Simulation summary

layered hexagonal (held flat) AlN with Sb on 8.33% of the cation sites (stress-free, one quasi-random Al44Sb4N48 cell) was studied in HSE06 on r2SCAN+rVV10 geometries (remark: not checked against measurements), where its valence band edge relative to the wurtzite VBM, with levels aligned at the anions equals 0.63 eV and its conduction band minimum relative to that of the wurtzite phase, anion-aligned equals 0.04 eV.
Within r2SCAN-D4//ωB97X-D3(BJ), the reactant complex of the gas-phase ligand exchange SiH(OCH3)3 + BH3 → SiH2(OCH3)2 + BH2OCH3 (singlet) (remark: not checked against measurements) is found to have a relative enthalpy at 298 K (vs. separated reactants) of -79.3 kJ/mol.